We ran DFT (LDA) on KNa2Sb [Fm-3m] ((001) biaxial strain, ε = -0.8%) and found that its V/N is 26 Å3/atom.
We ran DFT-PBEsol on Hf3NbBi2P2 [P3m1] and found that its B0 is 126 GPa.
We ran DFT-HSE06 on ordered Sn0.5Ge0.5P0.5As0.5 [R3m] (keeping the ZnGePAs lattice) and found that its electronic DOS in a window of about ±0.2 eV centered on the Fermi energy is 0.538 states/eV per atom and its Fermi-surface average of vF is 7.593 10⁵ m/s.
When full-Heusler HfCo2Sn is calculated with DFT-PBEsol, the formation energy is -0.4 eV/atom.